## orthorhombic intermetallic LaIrAuAl$_5$ (Imm2, no. 44), neutral gold vacancy defect, 32-atom supercell, referenced to the pure elements
PBEsol results
E$_{form}$: 2.05 eV

## monoclinic rhodium gallium selenide (RhGaSe$_3$) (P2$_1$/m, no. 11), nanosheet, layer number N = 1
TASK results
valence band maximum below the vacuum level: 5.69 eV

## rhombohedral intermetallic SrCa$_8$Bi$_6$ (R$\bar{3}$, no. 148)
vdW-DF3-opt1 results
remark: doubtful: it includes the strain energy of another functional's geometry
formation energy from the elements: -0.95 eV per atom

## tetragonal Au$_2$Cu$_2$Rb$_3$KCl$_4$Br$_8$ (P$\bar{4}$m2, no. 115)
HSE06 results
mass density: 4.183 g/cm3
⟨d$_{NN}$⟩: 2.641 Å
unit-cell edge length a: 7.633 Å
length of lattice vector c: 10.89 Å
avg. distance from Rb to its 12 NNs: 3.852 Å
avg. distance from K to its 12 NNs: 3.830 Å

## LaY3PtCu3 (Pmm2)
MACE-MPA-0 (machine-learned potential) results
bulk modulus K: 62 GPa

## rhombohedral strontium lanthanum oxide (Sr$_3$La$_4$O$_9$) (R3, no. 146)
B3LYP results
calculated largest spacing between adjacent energy levels near the Fermi level: 4.976 eV
calculated energy of the lowest unoccupied state relative to the highest occupied state: 4.976 eV

## tetragonal barium sulfide (Ba$_2$S) (P4/nmm, no. 129), neutral barium self-interstitial, 24-atom cell, S-rich growth conditions
LDA results
remark: doubtful: it includes the strain energy of another functional's geometry
E$_{form}$: 3.51 eV

## rhombohedral indium gallium oxide (InGaO$_2$) (R$\bar{3}$m, no. 166), (10$\bar{1}$0) surface plane, slab thickness = 3.5 Å
HISS results
remark: doubtful
vacuum work function: 5.45 eV

## tetragonal Al$_8$Ga$_6$Ba$_4$SiGe (I$\bar{4}$2m, no. 121)
HSE06 results
calculated electronic band gap: 0.00 eV

## neodymium telluride (NdTe), (001) thin film, about 10 Å thick, with manganese in place of the outermost neodymium
PBEsol results
vacuum work function: 4.45 eV

## rhombohedral vanadium oxide (VO) (R$\bar{3}$m, no. 166), (11$\bar{2}$0) surface plane, slab thickness = 5.3 Å
PBEsol results
N(E) within ~0.2 eV of E$_F$: 0.617 states/eV per atom
near-E$_F$ spin polarization: 15.25 %
highest spin magnetic moment among all atomic sites: 0.740 μB

## cubic intermetallic TiTaMoRh (F$\bar{4}$3m, no. 216), iron replacing molybdenum, sublattice concentration 1/8
PBEsol results
substitutional energy: 0.49 eV

## trigonal niobium sulfide (NbS) (P$\bar{3}$m1, no. 164), hafnium replacing niobium, sublattice concentration 1/18
r2SCAN results
substitutional energy: -1.02 eV

## TaNb2WS8 (Imm2)
optPBE-vdW results
remark: doubtful: it includes the strain energy of another functional's geometry
formation energy from the elements: -1.12 eV per atom

## MnAu2Ga (Fm-3m), Ge substituting for Ga, 1 in 8
PBEsol results
substitutional energy: 0.63 eV

## rhombohedral barium strontium chromium oxide (Ba$_2$SrCr$_2$O$_8$) (R3m, no. 160), neutral barium vacancy defect (6-fold site), 26-atom supercell, referenced to the pure elements
r2SCAN+rVV10 results
E$_{form}$: 6.26 eV